First-principles data

- Ga2B3N4As (Imm2): MACE-MPA-0 (machine-learned potential) (remark: doubtful: it relaxed to a cell whose proportions differ from the given one's by over 8%; without LO-TO splitting) highest phonon wavenumber at q = 0 (without LO–TO splitting) 913 cm^-1
- GeSi3O8 (C2/m), +1.6% biaxial strain in the (001) plane: PBEsol directionally averaged hole effective mass (harmonic mean) 1.289 mₑ, average of the two in-plane principal stresses (tension taken as positive) 8.210 GPa
- ScAlN2 (P4/mmm): PBEsol formation energy -1.56 eV/atom
- Sn2PtS4Se2, two-dimensional crystal, -0.8% biaxial strain in its plane: HSE06@PBE calculated bandgap 2.09 eV
- HfWO5 (Pm): PBEsol shortest W–neighbor distance in the first coordination shell 1.791 Å, first-shell W bond distance (max.) 2.081 Å
- SiO2 (P1): PBE ΔE relative to C2 0.010 meV/atom
- hcp Sc (P63/mmc): WC density of electronic states g(E) within roughly 0.2 eV on either side of the Fermi level 1.997 states/eV per atom, Fermi-surface average of v_F 2.316 10⁵ m/s
- Pt5CdAs (P4/mmm), on the lattice of Pt5InAs: PBE average nearest-neighbour interatomic distance 2.637 Å, average of the 12 shortest interatomic distances from the Cd site 2.876 Å
- TiN (P63/mmc): PBEsol density of electronic states g(E) within roughly 0.2 eV on either side of the Fermi level 0.370 states/eV per atom
- AgPb4O4Cl, two-dimensional crystal, +1% biaxial strain in its plane: PBE conduction band minimum below the vacuum level 2.83 eV
- Sr2FeO3Cl (P4/nmm), +3% uniaxial strain along [110], other dimensions held: PBEsol (remark: doubtful) density of electronic states g(E) within roughly 0.4 eV on either side of the Fermi level 0.260 states/eV per atom, spin polarization near the Fermi level -54.21 %
- 10H-ZnS (P63mc), -1.6% biaxial strain in the (0001) plane: LDA electron effective mass 0.17 mₑ [experimental value: unstrained ZnS (phase not stated): electron mass 0.28 m_e (300 K)]
- WMoSi4 (P4/mmm): PBE cell volume per atom 13.7 Å3/atom
- KMn3NbO9 (Pmn21): r2SCAN maximum spin magnetic moment on a single atom 3.000 μB
- ordered Hg0.25Zn0.75Te (P3m1): PBE0@PBE calculated minimum direct energy gap 1.839 eV
- Au3Ag3Sn2 (Pm): PET-OMat-S (machine-learned potential) bulk elastic modulus 74 GPa